Calculated properties

iridium (Ir) (space group Fm-3m), C adatom on the (111) surface, unreconstructed stepped (332) surface, 12.5 Å wide terraces, close-packed B steps with triangular microfacets, C adsorbed in hcp hollows at the terrace center every 8.1 Å parallel to the step, each bound to 3 terrace Ir; PBEsol; height relative to the unrelaxed terrace 1.03 angstrom; d<sub>min</sub>(C-Ir) 1.94 angstrom